HfZrO4 (Pc), Cu on Hf's site, polar orthorhombic phase, Hf and Zr in alternate (001) planes, charge -1, spin 1, about C1 symmetry, nucleus: O with 1 Cu at 1.93 Å and 2 Zr at 2.04 to 2.16 Å, 1.93 Å from the atom with the most spin
functional: DD-PBE0 on HSE06 geometries
¹⁷O isotropic hyperfine coupling constant: -28.7 MHz
b(¹⁷O) in A∥ = a + 2b: -22.2 MHz
oxygen-17 quadrupole coupling constant (QCC): -6.43 MHz
Voronoi spin population of the atom: 0.264 electrons

AlH3F* + RuF4* -> RuHF4* + AlH2F* on Al-terminated RuAl (100)
functional: optB88-vdW//rev-vdW-DF2
remark: this method puts whole depositions too far uphill
reaction energy at infinite separation of the adsorbed species: 0.83 eV

β-Si3N4(0001) surface terminated with 6.0 NH2 and 6.0 NH per nm², band of the rock of CH3 bonded to N (mixed with the Hf-N stretch of N bonded to two C and Hf; the 4th highest in wavenumber of 4 such; one mode per cell) at the reacting site after the step N-H* + HfCp(NMe2)3 → N-Hf(C5H5)(NMe2)2* + HNMe2, 1.5 nm² surface cell
functional: rev-vdW-DF2
remark: not checked against measurements; the product may have lower forms; less sure, as it couples to atoms that were held
IR band intensity per simulation cell (electric field along the surface normal): 2.1 km/mol

oxidative addition (OA) reaction between gaseous Ru(dmbd)(CO)2 and CH4 that produces gaseous RuH(dmbd)(CH3)(CO)2, dmbd: 2,3-dimethylbutadiene
functional: r2SCAN-D4//ωB97X-D3(BJ)
remark: the same calculation in ωB97M-V missed its lab check on activation energies
enthalpy of the singlet transition state for step 2 of 2 relative to the separated reactants at 298 K: 55.7 kJ/mol

clean (010)-oriented NiSi surface (Pnma convention, b shorter than a and c)
functional: RPBE ΔSCF on r2SCAN+rVV10 geometries
remark: its lab check passed, but had no case like this; the thin slab distorts; the surface is metastable, as it has a lower form; its calibration, in a metal, may not carry over
Ni 2p3/2 XPS peak position in the bulk (interior line, binding energy from the Fermi level, calibrated to one measured peak): 853.68 eV

(3 NH2 + 1 NH3) per 4 top Al atoms on AlN(0001), reaction Mo(CO)6 → Mo(CO)5* + CO, surface cell area 1.00 nm²
functional: optB88-vdW//r2SCAN+rVV10
remark: not checked against measurements; the polar slab has an unscreened field
energy of the adsorbed products relative to the separated reactants: 0.00 eV
reaction energy from the separated reactants to the separated products: 0.24 eV
reaction energy for desorption of the gaseous product: 0.25 eV

the aqueous cleavage of the Si-O bond of SiF2-O in the ring SiF2O(SiH2O)3 (a cluster model of SiO2) by acid hydrolysis with H3O⁺, 3 further explicit waters, etchant at 1 mol/L, associative path
functional: ωB97M-V/SMD//B3LYP-D4
remark: this method missed its lab check; probably too high, as the hydronium must stay beside the bond
Gibbs free energy barrier at 25 °C (largest rise from the reactants or any preceding minimum): 80.3 kJ/mol
log10(k_Eyring/s⁻¹) per bond at 25 °C with 1 mol/L etchant: -1.3
log k2 (Eyring, per bond, k2 in M⁻¹ s⁻¹, 25 °C, infinite dilution): -1.3

amorphous InGaO_x (In/Ga = 1/2), In atom (neighbours O at 2.10, 2.11, 2.12, 2.18 and 2.29 Å; nearest metal Ga at 3.22 Å; 3.1 Å from the defect) at an O vacancy (charge +1; the missing O was bonded to 1 In and 2 Ga; nearest metals In at 2.1 Å, Ga at 2.3 Å, Ga at 2.4 Å, In at 3.1 Å and Ga at 3.5 Å)
functional: DFT-r2SCAN
remark: not checked against measurements; a learned potential made the glass; this method's Ga and In couplings were 30 to 70% too small in two measured radicals; the isotropic part lacks core polarization; this form is never the stable one in HSE06
isotropic part of the ¹¹⁵In hyperfine tensor: 149 MHz
smallest-magnitude eigenvalue of the In-115 hyperfine matrix: 145 MHz
intermediate-magnitude principal value of the ¹¹⁵In hyperfine tensor: 146 MHz
principal ¹¹⁵In hyperfine coupling constant of greatest magnitude: 155 MHz

H adatom on Si-precovered tetragonal MoSi2(112) (Si termination plus 16.9 Si adatoms/nm²), supercell area of 1.24 nm²
functional: optB88-vdW//rev-vdW-DF2
remark: the same calculation in rev-vdW-DF2 missed its lab check on clean surfaces; the surface itself rearranges; the layer rearranges into a lower form than its reference; the layer has a lower arrangement that the search missed
ΔE_form, H2(g) reference: -0.73 eV
change in E_ads with respect to the pristine surface (positive = less strongly bound): -0.20 eV

AlBr3 on the mixed aluminum/scandium-terminated Al3Sc (111) surface
functional: rev-vdW-DF2
shortest bond from adsorbate Al to surface Al: 2.61 Å
shortest Al–Sc bond length between adsorbate and surface: 3.14 Å
shortest Br–Sc bond length between adsorbate and surface: 2.81 Å
longest aluminum-bromine bond length in the adsorbate: 2.55 Å

Al adatom on freestanding pristine 1H-WSe2 monolayer, biaxially stretched by 6%
functional: RPBE on r2SCAN+rVV10 geometries
remark: not checked against measurements; a trap on the path costs more to leave
energy barrier for passing through the monolayer from the landing site: 1.32 eV

tetragonal YIrSi3 (I4mm), at the r2SCAN equilibrium geometry
functional: PBEsol + Boltzmann transport with a constant mean free path
remark: not checked against measurements
orbital MR (B ⊥ I, Bλ = 100 T nm, three-axis average): 1.0 %
orbital MR (B ⊥ I, Bλ = 1000 T nm, three-axis average): 30 %
relative resistivity change from orbital motion in a longitudinal magnetic field, averaged over three axes at Bℓ = 100 T nm: 0.34 %
relative resistivity change from orbital motion in a longitudinal magnetic field, averaged over three axes at Bℓ = 1000 T nm: 10 %

isomerization of the cyclic adsorbate cyclo[CCCHCHCHCH]* to ring-opened CCHCHCHCHC* on Ru(0001)
functional: RPBE//rev-vdW-DF2
remark: not checked against measurements
reaction energy at infinite separation of the adsorbed species: -0.40 eV

Co substituting for Si at the coincidence interface of B20 CoSi(001) with two sheets of graphene, 0.77 nm² of interface per antisite defect, lattices rotated 15° and matched at 4:15 surface cells, imposed graphene strains 0.8% and -3%
functional: r2SCAN+rVV10
remark: not checked against measurements; an idealized interface, with no sites tried inside the graphene; the host has moments that may be an artifact; the interface was relaxed in a higher electronic state
E_seg at the most stable segregation site, relative to a substitutional site in bulk CoSi (negative if bound): -0.48 eV

orthorhombic PdSi (Pnma), off-stoichiometric, +0.2 at.% Pd
functional: RPBE + dilute-defect thermodynamics
remark: the same calculation in r2SCAN missed its lab check on diffusion in compounds; a lower path may exist
Q_eff (E_f + Em) for diffusion via Pd vacancies, ∥ a, 300 °C: 3.53 eV
total effective activation energy Qa for diffusion parallel to the a axis by the Pd antisite/vacancy defect pair at 300 °C, sum of formation and migration terms: 1.28 eV
total effective activation energy Qa for diffusion parallel to the a axis by the Si antisite/vacancy defect pair at 300 °C, sum of formation and migration terms: 6.00 eV
effective activation energy for divacancy-mediated diffusion along the a axis at 300 °C (formation + migration): 2.20 eV
effective activation energy for Si interstitial-mediated diffusion along the a axis at 300 °C (formation + migration): 3.86 eV

heavily carbon-doped InP (F-43m, 1.2×10²¹ dopant atoms/cm³ on 6.25% of the phosphorus sites), periodically arranged neutral impurities, cell dimensions from r2SCAN+rVV10 for the undoped crystal, no spin-orbit interaction
functional: LAK on r2SCAN geometries
remark: not checked against measurements
band velocity at the Fermi surface normalized to the undoped band's (corrected for the dopant array's band folding): 0.97
unfolded-band spectral weight at kF: 96 %
fraction of the band's weight on carbon at the Fermi surface: 6.3 %
site-projected band weight at the Fermi surface (replaced atom, before doping): 4.6 %

gas-phase electron–RuOF collision process yielding the RuF⁺ fragment ion, a neutral O atom and 2 free electrons
functional: PBE0-D3(BJ)//ωB97X-D3(BJ)
remark: not checked against measurements; a ground state's spin is unsure
thermochemical threshold at 0 K: 13.10 eV

[Co(H2O)6]²⁺ + C2H3N3 ⇌ [Co(C2H3N3)(H2O)5]²⁺ + H2O in water, ligand, in any protonation state: 1,2,4-triazole
functional: ωB97M-V/SMD//B3LYP-D4 with 12 explicit outer waters
remark: this method missed its lab check; the method's mean absolute error on like measurements is 1.8 log units
log10 of the complex formation constant at 25 °C: 2.8
standard Gibbs free energy of reaction at 25 °C: -16.2 kJ/mol

PH3 adsorbed on bare monoclinic HfO2(001), coverage 0.95 per nm², intact
functional: HSE06-D3//r2SCAN+rVV10
remark: not checked against measurements; the surface is metastable, as it has a lower form
adsorption energy E_ads (negative = exothermic): -1.02 eV

amorphous In-Ga oxide (In:Ga = 3:1), O atom (bonded to 3 In; 2.50 Å from the defect) at an O vacancy holding two H (charge 0; as two H on metals; the missing O was bonded to 1 In and 2 Ga; nearest metals Ga at 1.9 Å, Ga at 2.0 Å, In at 2.3 Å, In at 3.2 Å and Ga at 3.2 Å)
functional: DFT-r2SCAN
remark: such values missed their lab check; a learned potential made the glass
¹⁷O QCC (C_Q): 5.86 MHz
EFG asymmetry parameter η: 0.44

zinc blende GaAs, N-for-As substitution (N(As)), in the q = 0 charge state
functional: DFT-r2SCAN
remark: such values missed their lab check, which had only other elements; one k-point can split like atoms by about 0.3 eV
initial-state Ga 2p core-level shift (CLS) in binding energy vs. pristine bulk, mean over 4 atoms 2.1 Å from the defect centre: 0.45 eV
initial-state Ga 2p core-level shift (CLS) in binding energy vs. pristine bulk, mean over 4 atoms 4.7 Å from the defect centre: -0.08 eV

low-density amorphous InGaZnO4 (5.24 g/cm³), Zn atom (bonded to 4 O; to 5 O without the defect; 2.24 Å from the defect) at an O vacancy (charge 0; the missing O was bonded to 2 In and 1 Zn; nearest metals In at 1.6 Å, In at 1.7 Å, Zn at 2.2 Å, Ga at 3.2 Å and Zn at 3.3 Å)
functional: LAK on r2SCAN geometries
remark: such values missed their lab check; a learned potential made the glass
⁶⁷Zn quadrupole coupling C_Q (eQV_zz/h): 26.0 MHz

amorphous In-Ga-Zn oxide (In:Ga:Zn = 1:3:6), Zn atom (neighbours O at 1.87, 1.92 and 1.95 Å; nearest metal Zn at 2.86 Å; 2.2 Å from the defect) at an O vacancy (charge +1; the missing O was bonded to 1 Ga and 3 Zn; nearest metals Zn at 1.7 Å, Zn at 1.9 Å, Zn at 2.2 Å, Zn at 2.9 Å and Ga at 2.9 Å)
functional: LAK on r2SCAN geometries
remark: a learned potential made the glass; this form is never the stable one in HSE06
s-projected atomic spin population (PAW sphere): 0.018 electrons
p spin population ρp inside the atom's PAW sphere: 0.034 electrons
local d spin magnetization in the PAW sphere: 0.016 electrons

HfCl4 on hydroxylated α-Al2O3(0001) with 15.3 bridging OH per nm², molecular adsorption, coverage 0.73 nm⁻²
functional: ωB97M-V//r2SCAN+rVV10
remark: not checked against measurements
adsorption energy E_ads (negative = exothermic): -2.86 eV